Computed values

hybrid DFT (HSE06) predicts that the (H_{i}–N_{O}) defect complex in low quartz (SiO2) (charge -1, spin 1/2, about C1 symmetry, nucleus: N with 1 H at 1.08 Å and 2 Si at 1.67 Å, part of the defect, 1.08 Å from the atom with the most spin) (remark: this charge is never the stable one) has a net p spin on the atom (in its PAW sphere) of 0.047 electrons.